DFT results

With PBEsol on HSE06 geometries, we obtain for a nickel dopant on a magnesium site in rocksalt MgO (charge +1, spin 1/2, about D4h symmetry) a summed spin population Σρ(Mg) of 0.01 electrons, a summed spin population Σρ(Ni) of 0.73 electrons and a summed spin population Σρ(O) of 0.25 electrons.